Calculations on the band of the Si-O stretch of O bonded to Hf and Si (mixed with the symmetric Hf-O stretch of O bonded to Hf and Si; motion of the slab's own bonds; the highest in wavenumber of 3 such; one mode per cell) at the reacting site after the step O-H* + (O)2HfCl2* → (O)3HfCl* + HCl (earlier: HfCl4 binds at O-H and loses Cl as HCl, then the grafted group loses Cl as HCl to another O-H) on amorphous SiO2 with 4.1 OH per nm² (1.5 nm² cell) with PBEsol (remark: not checked against measurements; one small patch, and a learned potential made the glass; the product may have lower forms) yield an infrared intensity per cell for polarization perpendicular to the surface of 360 km/mol.

With PBEsol, we obtain for the band of the antisymmetric C-H stretch of CH3 bonded to N (the lower in wavenumber of 2 such; one mode per cell) at the reacting site after the step N-H* + Hf(NEtMe)4 → N-Hf(NEtMe)3* + HNEtMe on NH2/H-terminated AlN(10-10) (one NH2 on each surface Al, one H on each surface N) (A_cell = 0.9 nm²) (remark: not checked against measurements; the product may have lower forms; rough, from few k-points) an IR band intensity per simulation cell (sum over both field directions parallel to the surface) of 43 km/mol.

Calculations on the band of the up-and-down vibration of H bonded to three Ru (mixed with the in-plane vibration of H bonded to three Ru; one mode per cell) at the reacting site before the step Me* + H* → CH4 (earlier: CH4 dissociates at a bond to H) on clean Ru(0001) (A_cell = 1.0 nm²) with r2SCAN+rVV10 (remark: not checked against measurements) yield an infrared intensity per cell for polarization perpendicular to the surface of 0.1 km/mol.

With PBEsol, we obtain for the band of the Hf-N stretch of NH2 bonded to Hf (mixed with the rock of NH2 bonded to Hf and Si; motion of the slab's own bonds; one mode per cell) at the reacting site after the step N-HfCl3* + NH3 → N-HfCl2(NH2)* + HCl (earlier: HfCl4 binds at N-H and loses Cl as HCl) on β-phase Si3N4 (0001) surface with areal densities of 6.0 NH2/nm² and 6.0 NH/nm² (A_cell = 1.5 nm²) (remark: not checked against measurements; the product may have lower forms; less sure, as it couples to atoms that were held) an infrared intensity per cell for polarization perpendicular to the surface of 2.1 km/mol.